According to HSE06 with spin–orbit coupling, electrons in BaAg2SnTeS3 [P1] has a thermopower S with 1e+18 carriers/cm³ at 900 K of -584 uV/K, a thermopower S with 1e+19 carriers/cm³ at 900 K of -390 uV/K, a thermopower S with 1e+20 carriers/cm³ at 900 K of -224 uV/K and a thermopower S with 1e+21 carriers/cm³ at 900 K of -104 uV/K.

According to r2SCAN with spin–orbit coupling, valence-band holes in monoclinic As2P [C2/m, monoclinic] (remark: The undoped crystal's own electrons and holes change the coefficient by 10 μV/K or more up to 10¹⁸ per cm³ at 900 K, and the second set's often at heavier doping and lower temperature too. Those values hang on the gap, and on giving electrons and holes the same relaxation time. r2SCAN usually makes a gap too narrow. HSE06 gives these bands a gap of 1.47 eV) has a thermopower S with 1e+18 carriers/cm³ at 900 K of 643 uV/K, a thermopower S with 1e+19 carriers/cm³ at 900 K of 489 uV/K, a thermopower S with 1e+20 carriers/cm³ at 900 K of 294 uV/K and a thermopower S with 1e+21 carriers/cm³ at 900 K of 121 uV/K.

At the r2SCAN with spin–orbit coupling level, CB electrons in monoclinic YSc5N6 [C2/m, monoclinic] (remark: The undoped crystal's own electrons and holes change the coefficient by 10 μV/K or more up to 10¹⁹ per cm³ at 600 K and up to 10¹⁹ at 900 K, and the second set's often at heavier doping and lower temperature too. Those values hang on the gap, and on giving electrons and holes the same relaxation time. r2SCAN usually makes a gap too narrow. HSE06 gives these bands a gap of 0.94 eV) shows a thermopower S with 1e+18 carriers/cm³ at 900 K of -116 uV/K, a thermopower S with 1e+19 carriers/cm³ at 900 K of -220 uV/K, a thermopower S with 1e+20 carriers/cm³ at 900 K of -207 uV/K and a thermopower S with 1e+21 carriers/cm³ at 900 K of -69 uV/K.

At the HSE06 with spin–orbit coupling level, valence-band holes in orthorhombic YWN3 [Ama2, orthorhombic] shows a thermopower S with 1e+18 carriers/cm³ at 900 K of 788 uV/K, a thermopower S with 1e+19 carriers/cm³ at 900 K of 590 uV/K, a thermopower S with 1e+20 carriers/cm³ at 900 K of 391 uV/K and a thermopower S with 1e+21 carriers/cm³ at 900 K of 193 uV/K.

At the r2SCAN with spin–orbit coupling level, valence-band holes in tetragonal Mg4TeSe2S [P-4m2, tetragonal] shows a thermopower S with 1e+18 carriers/cm³ at 900 K of 741 uV/K, a thermopower S with 1e+19 carriers/cm³ at 900 K of 543 uV/K, a thermopower S with 1e+20 carriers/cm³ at 900 K of 344 uV/K and a thermopower S with 1e+21 carriers/cm³ at 900 K of 141 uV/K.

According to r2SCAN with spin–orbit coupling, valence-band holes in orthorhombic La2Bi2Ti3O12 [Fmm2, orthorhombic] has a thermopower S with 1e+18 carriers/cm³ at 900 K of 843 uV/K, a thermopower S with 1e+19 carriers/cm³ at 900 K of 645 uV/K, a thermopower S with 1e+20 carriers/cm³ at 900 K of 447 uV/K and a thermopower S with 1e+21 carriers/cm³ at 900 K of 250 uV/K.

At the HSE06 with spin–orbit coupling level, CB electrons in triclinic C16H20FeN14S2 [P-1, triclinic] (remark: The electrons are so heavy that they may hop rather than move in bands, which the calculation assumes) shows a thermopower S with 1e+18 carriers/cm³ at 900 K of -778 uV/K, a thermopower S with 1e+19 carriers/cm³ at 900 K of -580 uV/K, a thermopower S with 1e+20 carriers/cm³ at 900 K of -381 uV/K and a thermopower S with 1e+21 carriers/cm³ at 900 K of -182 uV/K.

According to r2SCAN with spin–orbit coupling, valence-band holes in triclinic C26H32N4O8Zn [P-1, triclinic] (remark: The holes are so heavy that they may hop rather than move in bands, which the calculation assumes) has a thermopower S with 1e+18 carriers/cm³ at 900 K of 697 uV/K, a thermopower S with 1e+19 carriers/cm³ at 900 K of 499 uV/K, a thermopower S with 1e+20 carriers/cm³ at 900 K of 298 uV/K and a thermopower S with 1e+21 carriers/cm³ at 900 K of 71 uV/K.

At the HSE06 with spin–orbit coupling level, valence-band holes in orthorhombic Sr2SnS3 [Immm, orthorhombic] shows a thermopower S with 1e+18 carriers/cm³ at 900 K of 711 uV/K, a thermopower S with 1e+19 carriers/cm³ at 900 K of 513 uV/K, a thermopower S with 1e+20 carriers/cm³ at 900 K of 314 uV/K and a thermopower S with 1e+21 carriers/cm³ at 900 K of 108 uV/K.

According to HSE06 with spin–orbit coupling, holes in Mg2(PO4)Cl [Pna21] (remark: The holes are so heavy that they may hop rather than move in bands, which the calculation assumes) has a thermopower S with 1e+18 carriers/cm³ at 900 K of 894 uV/K, a thermopower S with 1e+19 carriers/cm³ at 900 K of 696 uV/K, a thermopower S with 1e+20 carriers/cm³ at 900 K of 497 uV/K and a thermopower S with 1e+21 carriers/cm³ at 900 K of 297 uV/K.

At the r2SCAN with spin–orbit coupling level, valence-band holes in monoclinic Sr3Ta2O8 [C2/c, monoclinic] (remark: The holes are so heavy that they may hop rather than move in bands, which the calculation assumes) shows a thermopower S with 1e+18 carriers/cm³ at 900 K of 805 uV/K, a thermopower S with 1e+19 carriers/cm³ at 900 K of 607 uV/K, a thermopower S with 1e+20 carriers/cm³ at 900 K of 408 uV/K and a thermopower S with 1e+21 carriers/cm³ at 900 K of 208 uV/K.

At the r2SCAN with spin–orbit coupling level, CB electrons in tetragonal dysprosium vanadate [I4_1/amd, tetragonal] shows a thermopower S with 1e+18 carriers/cm³ at 900 K of -661 uV/K, a thermopower S with 1e+19 carriers/cm³ at 900 K of -463 uV/K, a thermopower S with 1e+20 carriers/cm³ at 900 K of -269 uV/K and a thermopower S with 1e+21 carriers/cm³ at 900 K of -103 uV/K.

According to r2SCAN with spin–orbit coupling, CB electrons in orthorhombic BaSrZr2O6 [Cmmm, orthorhombic] has a thermopower S with 1e+18 carriers/cm³ at 900 K of -662 uV/K, a thermopower S with 1e+19 carriers/cm³ at 900 K of -464 uV/K, a thermopower S with 1e+20 carriers/cm³ at 900 K of -274 uV/K and a thermopower S with 1e+21 carriers/cm³ at 900 K of -122 uV/K.

According to r2SCAN with spin–orbit coupling, CB electrons in monoclinic MgTi2O2(PO4)2 [P2_1/c, monoclinic] (remark: The electrons are so heavy that they may hop rather than move in bands, which the calculation assumes) has a thermopower S with 1e+18 carriers/cm³ at 900 K of -807 uV/K, a thermopower S with 1e+19 carriers/cm³ at 900 K of -608 uV/K, a thermopower S with 1e+20 carriers/cm³ at 900 K of -410 uV/K and a thermopower S with 1e+21 carriers/cm³ at 900 K of -213 uV/K.

According to HSE06 with spin–orbit coupling, CB electrons in cubic calcium pyroniobate [Fd-3m, cubic] has a thermopower S with 1e+18 carriers/cm³ at 900 K of -702 uV/K, a thermopower S with 1e+19 carriers/cm³ at 900 K of -504 uV/K, a thermopower S with 1e+20 carriers/cm³ at 900 K of -311 uV/K and a thermopower S with 1e+21 carriers/cm³ at 900 K of -151 uV/K.

According to r2SCAN with spin–orbit coupling, valence-band holes in cubic indium fluoride [Pm-3m, cubic] has a thermopower S with 1e+18 carriers/cm³ at 900 K of 937 uV/K, a thermopower S with 1e+19 carriers/cm³ at 900 K of 738 uV/K, a thermopower S with 1e+20 carriers/cm³ at 900 K of 540 uV/K and a thermopower S with 1e+21 carriers/cm³ at 900 K of 341 uV/K.